Simulation summary

| compound | symmetry | method | remark | result |
|---|---|---|---|---|
| orthorhombic Zn3Hg2CdTe6 | Pmm2, orthorhombic | PBEsol+D3(BJ) | doubtful: the gap is so narrow that the bands may be inverted | directionally averaged hole effective mass (harmonic mean) 0.066 m_e |
| Na2ZrF6 | P-31m | LDA (VWN) | doubtful | directionally averaged hole effective mass (harmonic mean) 7.759 m_e |
| rhombohedral ordered Ca2AsBr0.5I0.5 | R-3m, rhombohedral | GGA-PBEsol | - | directionally averaged hole effective mass (harmonic mean) 0.546 m_e; arithmetic mean of the Voigt and Reuss shear moduli 21.08 GPa; Hill-averaged Young's modulus 52.51 GPa; elastic stiffness coefficient c11 70.50 GPa; elastic stiffness coefficient c12 21.35 GPa |
| BaSr2BPO3 | P63mc | MS-PBEl | doubtful | directionally averaged hole effective mass (harmonic mean) 1.211 m_e |
| KLaGeF6 | P3 | r²SCAN | - | directionally averaged hole effective mass (harmonic mean) 2.736 m_e; arithmetic mean of the Voigt and Reuss shear moduli 22.99 GPa; Hill-averaged Young's modulus 58.10 GPa; elastic stiffness coefficient c11 73.65 GPa; elastic stiffness coefficient c12 25.92 GPa |
| orthorhombic zirconium germanate (ZrGeO4) | Pmn21, orthorhombic | r2SCAN+D3(BJ) | - | directionally averaged hole effective mass (harmonic mean) 1.815 m_e |
| MgAg2SnS4 | P-42m | r²SCAN | - | directionally averaged hole effective mass (harmonic mean) 0.483 m_e |
| rhombohedral SnBaSc2O6 | R3, rhombohedral | WC | doubtful | directionally averaged hole effective mass (harmonic mean) 3.134 m_e |
| cubic perovskite barium metasilicate | Pm-3m, cubic | LDA | doubtful | directionally averaged hole effective mass (harmonic mean) 0.635 m_e |
| trigonal Ca2AsH | P-3m1, trigonal | r²SCAN | doubtful | directionally averaged hole effective mass (harmonic mean) 0.866 m_e |
| tetragonal ordered Hf2Ni2Al0.5Ga0.5Sb | I-4, tetragonal | HISS | - | directionally averaged hole effective mass (harmonic mean) 0.481 m_e; arithmetic mean of the Voigt and Reuss shear moduli 93.84 GPa; Hill-averaged Young's modulus 232.3 GPa; frequency of the highest optical mode at Γ in the computed cell 336.7 cm-1; Hill-averaged Poisson ratio 0.238; v_L (polycrystal) 5.185 km s⁻¹ |
| BaSrAgAuO4 | P-1 | r2SCAN+D4 | doubtful | directionally averaged hole effective mass (harmonic mean) 1.571 m_e |
| rhombohedral Pb2TlRbCl6 | R3, rhombohedral | r²SCAN | - | directionally averaged hole effective mass (harmonic mean) 0.481 m_e |
| rhombohedral ordered Cs0.5K0.5InCl3 | R3, rhombohedral | GGA-PBEsol | - | directionally averaged hole effective mass (harmonic mean) 1.042 m_e; arithmetic mean of the Voigt and Reuss shear moduli 5.36 GPa; Hill-averaged Young's modulus 14.69 GPa; elastic stiffness coefficient c11 29.93 GPa; elastic stiffness coefficient c12 17.50 GPa; elastic stiffness coefficient c13 14.43 GPa |
| tetragonal Sr4GeTe5 | I4/mmm, tetragonal | r²SCAN | doubtful | directionally averaged hole effective mass (harmonic mean) 0.242 m_e |
| rhombohedral ordered Sn1.5Ge1.5N4 | R-3m, rhombohedral | r²SCAN | doubtful | directionally averaged hole effective mass (harmonic mean) 1.098 m_e |
| rhombohedral PbSrNa2I6 | R3, rhombohedral | GGA-PBEsol | - | directionally averaged hole effective mass (harmonic mean) 1.618 m_e; arithmetic mean of the Voigt and Reuss shear moduli 5.02 GPa; Hill-averaged Young's modulus 13.62 GPa; elastic stiffness coefficient c11 21.12 GPa; elastic stiffness coefficient c12 12.31 GPa |
| NaAsTe2 | R3m | GGA-PBEsol | - | directionally averaged hole effective mass (harmonic mean) 0.544 m_e; arithmetic mean of the Voigt and Reuss shear moduli 16.51 GPa; Hill-averaged Young's modulus 42.88 GPa; elastic stiffness coefficient c11 67.63 GPa; elastic stiffness coefficient c12 23.21 GPa |
| orthorhombic InSc3BN5 | Imm2, orthorhombic | GGA-PBEsol | - | directionally averaged hole effective mass (harmonic mean) 0.673 m_e |
| tetragonal Tl2CaGeSe4 | I-42m, tetragonal | GGA-PBEsol | - | directionally averaged hole effective mass (harmonic mean) 0.386 m_e; elastic stiffness coefficient c11 43.70 GPa; elastic stiffness coefficient c12 13.77 GPa; elastic stiffness coefficient c13 20.55 GPa; elastic stiffness coefficient c33 67.77 GPa |
| Li3Nb2BiO9 | P-3m1 | LAK | - | directionally averaged hole effective mass (harmonic mean) 1.714 m_e |
| tetragonal Ca2LiPO | P4/mmm, tetragonal | r2SCAN+D3(BJ) | - | directionally averaged hole effective mass (harmonic mean) 0.225 m_e |
| cubic PdYAs | F-43m, cubic | TM | - | directionally averaged hole effective mass (harmonic mean) 0.125 m_e |
| tetragonal Cd3Be2Te5 | I-4m2, tetragonal | r²SCAN | - | directionally averaged hole effective mass (harmonic mean) 0.268 m_e |
| Fr2AgSbBr2Cl4 | I4/mmm | r²SCAN | - | directionally averaged hole effective mass (harmonic mean) 0.358 m_e |
| orthorhombic ordered In0.8Al0.2P0.8Sb0.2 | Imm2, orthorhombic | BEEF-vdW | doubtful | directionally averaged hole effective mass (harmonic mean) 0.127 m_e |
| tetragonal ordered Sc0.5In0.5N | P4/nmm, tetragonal | LMBJ | - | directionally averaged hole effective mass (harmonic mean) 0.580 m_e |
| In3Al2AsSb4 | R3m | HSE06 | doubtful: the gap is so narrow that the bands may be inverted | directionally averaged hole effective mass (harmonic mean) 0.104 m_e |
| hexagonal BeRbAs | P-6m2, hexagonal | HLE16 | doubtful | directionally averaged hole effective mass (harmonic mean) 0.416 m_e |
| tetragonal MgSrO2 | P4/mmm, tetragonal | MS-B86bl | doubtful | directionally averaged hole effective mass (harmonic mean) 1.118 m_e |
| orthorhombic AuMgCsSe2 | Cmme, orthorhombic | r²SCAN | doubtful | directionally averaged hole effective mass (harmonic mean) 0.557 m_e |
| orthorhombic lithium tetraselenophosphate (Li3PSe4) | Pmn21, orthorhombic | GGA-PBEsol | - | directionally averaged hole effective mass (harmonic mean) 1.158 m_e; arithmetic mean of the Voigt and Reuss shear moduli 9.07 GPa; Hill-averaged Young's modulus 24.49 GPa; Hill-averaged Poisson ratio 0.350; v_L (polycrystal) 3.411 km s⁻¹ |